Computed values

Q: What does DD-PBE0 on HSE06 geometries give for a defect pair of magnesium on a lattice site and a carbon self-interstitial in cubic diamond (carbon) (charge -1, spin 1/2, about Cs symmetry, nucleus: C with 4 C at 1.38 to 1.55 Å, 1.38 Å from the atom with the most spin)?
A: The carbon-13 contact hyperfine coupling is -23.6 MHz, the dipolar part of the ¹³C hyperfine interaction, (A∥ − A_iso)/2 is -1.75 MHz and the site spin magnetisation (Voronoi-cell integration) is 0.003 electrons.

Q: What does r²SCAN on HSE06 geometries give for Ga on Si's site next to interstitial F in 4H-SiC [P63mc] (4H polytype, charge -1, spin 1/2, on the hexagonal site of Si, about C1 symmetry, nucleus: C with 3 Si at 1.83 to 1.89 Å, with the most spin) (remark: this charge is never the stable one; in a test radical the isotropic part was over 25% off the all-electron value)?
A: The carbon-13 contact hyperfine coupling is 109 MHz and the dipolar part of the ¹³C hyperfine interaction, (A∥ − A_iso)/2 is 57.9 MHz.